zirconium aluminum tin antimonide Zr10AlSnSb4 (space group I422, #97); r²SCAN; mean net atomic charge of Zr from Bader analysis: 0.96 e; mean net atomic charge of Al from Bader analysis: -0.85 e; mean net atomic charge of Sn from Bader analysis: -1.91 e; mean net atomic charge of Sb from Bader analysis: -1.71 e
elpasolite Cs2KAlF6 (space group Fm-3m); r²SCAN; mean net atomic charge of Cs from Bader analysis: 0.92 e; mean net atomic charge of K from Bader analysis: 0.89 e; mean net atomic charge of Al from Bader analysis: 2.63 e; mean net atomic charge of F from Bader analysis: -0.89 e